DFT results

Ti-W-In compound Ti2WIn (space group P4/mmm), +2% uniaxial strain along [110] by PET-OMat-S (machine-learned potential) → average volume per atom 18 Å^3/atom
ordered Ge0.5SiSn0.5C (space group P3m1) by r2SCAN meta-GGA → calculated VBM–CBM gap 0.0 eV
CuFr5O2S (space group P4/mmm) by GGA-PBEsol → elastic constant C33 43.71 GPa, elastic constant C44 4.11 GPa, Hill-averaged Poisson ratio 0.357, speed of sound (longitudinal, polycrystalline) 2.222 km/s, transverse sound velocity v_t of the polycrystalline aggregate 1.048 km/s, θ_D^el 106.0 K
AlGaSe5 (space group I-4) by r2SCAN+D3(BJ)-ATM → calculated smallest direct gap 2.091 eV
Ir-Cu-Mg compound IrCuMg4 (space group P4/mmm) by r2SCAN meta-GGA → ρ(300 K) 7 micro-ohm cm
hafnium tantalum boride (HfTaB4) (space group Pmmm) by HSE06 hybrid DFT → compression modulus 291 GPa
aluminum tin selenide (Al2SnSe) (space group I-42d) by EV93 → calculated smallest direct gap 1.234 eV
niobium palladium germanide (NbPdGe) (space group P6_3mc) by GGA-PBEsol (remark: without LO-TO splitting) → highest-frequency Γ mode without LO–TO splitting 248 cm^-1
tin lead indium iodide (SnPbInI7) (space group Cm) by r2SCAN meta-GGA → lowest zone-center optical phonon frequency (negative if imaginary) 16.86 cm^-1, average ε_∞ 6.178, mean long-wavelength refractive index 2.486
Sc-Nb-Mn compound ScNbMn2 (space group P4/mmm) by rev-vdW-DF2 → average volume per atom 15 Å^3/atom
TaWAl (space group Fmm2) by r2SCAN+SOC → average volume per atom 16 Å^3/atom
Y2Se3 (space group Fddd) by HSE06 hybrid DFT → crystal density 4.740 g/cc, average nearest-neighbor distance 2.846 Å, cell length a 8.239 Å, unit cell dimension b 11.52 Å, unit-cell parameter c 24.48 Å, ⟨d_NN⟩ (Se site, 4-fold coordination) 2.861 Å [experiment: density 5.13 g/cm³]
CoSr2BaSi2O8 (space group P-3m1) by r2SCAN+rVV10 → average volume per atom 13 Å^3/atom
La-Pd-In compound LaPd2In (space group R-3m) by optB88-vdW → lowest zone-center optical phonon frequency (negative if imaginary) 73.06 cm^-1
ordered AlSeBr0.25Cl0.25I0.5 (space group P1) by r2SCAN+D3(BJ) (remark: doubtful) → harmonic average of the effective mass of holes over crystal directions 0.723 m_0
calcium scandium zirconium oxide (CaSc2ZrO6) (space group R3), +1.2% shear strain between [11-20] and [0001] by GGA-PBEsol → lowest zone-center optical phonon frequency (negative if imaginary) 172.2 cm^-1, average ε_∞ 4.558, mean long-wavelength refractive index 2.135
Cs2KYNb2O8 (space group P3m1) by HSE06 hybrid DFT → calculated VBM–CBM gap 6.0 eV
lutetium oxide (LuO2) (space group P-1) by r2SCAN meta-GGA → average volume per atom 13 Å^3/atom
magnesium zinc oxide (MgZn2O3) (space group P3m1) by GGA-PBEsol → lowest zone-center optical phonon frequency (negative if imaginary) 77.02 cm^-1
Cr-Ir compound Cr2Ir (space group Cmcm), +2.25% shear strain between [100] and [010] by r2SCAN meta-GGA → average nearest-neighbor distance 2.535 Å, distance from chromium to the closest atom in its first coordination shell 2.482 Å, d_max from Cr to its first coordination shell 2.778 Å
ordered LaAlSe1.5S0.5 (space group Pm) by GGA-PBEsol → effective mass of electrons 0.62 m_0
ordered Hf1.5Zr0.5Ge0.5Si0.5 (space group C2) by r2SCAN meta-GGA → crystal density 10.55 g/cc, average nearest-neighbor distance 2.754 Å, cell length a 5.263 Å, unit cell dimension b 9.310 Å, unit-cell parameter c 5.362 Å, conventional unit cell angle β 119.4 deg
MgZn2N2 (space group P-3m1), +1% biaxial strain in the (0001) plane by GGA-PBEsol → average volume per atom 11 Å^3/atom
YScIn2N4 (space group P4mm), +2% biaxial strain in the (001) plane by HSE06 hybrid DFT → calculated VBM–CBM gap 1.5 eV